Calculated properties

P63/mmc Zr(0001) on Pnma LaBO3(011), fit 2 by r2SCAN+rVV10 (remark: this method failed a lab check: work of separation) => work per unit area to separate the interface into two free surfaces 1.23 J/m2
Fd-3m Si(100) on Pm-3m BaSnO3(100) by r2SCAN+rVV10 => work per unit area to separate the interface into two free surfaces 2.47 J/m2, minimum interfacial distance 1.64 Å, potential step due to the interface dipole 0.964 eV
K2HgO2(110)/La2O2Se(0001) junction by r2SCAN+rVV10 => work per unit area to separate the interface into two free surfaces 0.600 J/m2, minimum interfacial distance 2.52 Å, potential step due to the interface dipole -1.24 eV
MoP(10-11)/NbB2(10-11) junction, coincidence cell 2 by r2SCAN+rVV10 => work per unit area to separate the interface into two free surfaces 4.69 J/m2, minimum interfacial distance 2.34 Å, work function of MoP minus that of NbB2 0.270 eV
Fd-3m Si(110) on P42/mnm Bi2MgO6(110) by r2SCAN+rVV10 => work per unit area to separate the interface into two free surfaces 4.62 J/m2, minimum interfacial distance 1.59 Å, potential step due to the interface dipole -1.78 eV
Cmcm ScGe2(021) on R3m InGaZnO4(11-20) by r2SCAN+rVV10 (remark: this method failed a lab check: work of separation) => work per unit area to separate the interface into two free surfaces 1.40 J/m2
Sc3InN(110)/cubic LaAlO3(110) junction by r2SCAN+rVV10 (remark: this method failed a lab check: work of separation) => work per unit area to separate the interface into two free surfaces 1.59 J/m2
BiOF(001)/PtP2(100) junction by r2SCAN+rVV10 => work per unit area to separate the interface into two free surfaces 0.362 J/m2, minimum interfacial distance 1.73 Å, potential step due to the interface dipole -1.06 eV
I-4 ZnIn2Se4(100) on F-43m ZnSe(100), fit 2 by r2SCAN+rVV10 => work per unit area to separate the interface into two free surfaces 1.59 J/m2, minimum interfacial distance 2.38 Å, potential step due to the interface dipole -0.598 eV
InS(101)/Ba3Nb2O8(0001) junction by r2SCAN+rVV10 => work per unit area to separate the interface into two free surfaces 0.785 J/m2, minimum interfacial distance 2.26 Å, potential step due to the interface dipole 3.55 eV
PaN(111)/MgB7(001) junction by r2SCAN+rVV10 (remark: this method failed a lab check: work of separation) => work per unit area to separate the interface into two free surfaces 3.27 J/m2
I41/amd BaCu2O2(100) on Pbcn CaNb2O6(100) by r2SCAN+rVV10 => work per unit area to separate the interface into two free surfaces 1.24 J/m2, minimum interfacial distance 1.84 Å, potential step due to the interface dipole 2.15 eV
Fm-3m Al(111) on P21/m Ir4Si5(001), fit 4 by r2SCAN+rVV10 => work per unit area to separate the interface into two free surfaces 2.78 J/m2, minimum interfacial distance 2.46 Å, work function of Al minus that of Ir4Si5 -0.804 eV
Nb2O5(100)/AlN(11-20) junction by r2SCAN+rVV10 => work per unit area to separate the interface into two free surfaces 2.67 J/m2, minimum interfacial distance 1.81 Å, potential step due to the interface dipole 1.23 eV
BaPd(010)/TiN(100) junction by r2SCAN+rVV10 => work per unit area to separate the interface into two free surfaces 0.723 J/m2, minimum interfacial distance 2.94 Å, work function of BaPd minus that of TiN -0.607 eV
hexagonal GaN(10-10)/MgS(100) junction by r2SCAN+rVV10 => work per unit area to separate the interface into two free surfaces 0.970 J/m2, minimum interfacial distance 2.13 Å, potential step due to the interface dipole 0.490 eV